DFT results

DFT-r2SCAN run on BAl4PSb2As2 in #6 finished: ⟨dNN⟩ for Sb = 2.465 angstrom, ⟨dNN⟩ for As = 2.331 angstrom
DFT-HSE06 run on ordered Sr2SnSb0.5P1.5 in #8 finished: ⟨dNN⟩ for Sb = 2.836 angstrom, ⟨dNN⟩ for P = 2.592 angstrom